PrB4 (P4/mbm): theory against experiment

Density. Calculations give 5.57 g/cm³ with r²SCAN and 5.99 g/cm³ with PBEsol. Measurements give 5.739 g/cm³ (X-ray density), 5.74 g/cm³ (tetragonal) and 5.66 g/cm³ (X-ray lattice parameters).